formula	system	method	remark	quadrupole coupling C_Q of ¹⁷O [MHz]
low-density amorphous structure of InGaZnO4 at 4.75 grams per cubic centimetre	O atom (bonded to 3 Ga; 2.79 Å from the defect) at an O vacancy (charge +2; the missing O was bonded to 2 Ga and 1 Zn; nearest metals Ga at 2.5 Å, Ga at 2.9 Å, Zn at 3.0 Å, Ga at 3.6 Å and In at 3.8 Å)	LAK on r²SCAN geometries	such values missed their lab check; a learned potential made the glass	4.55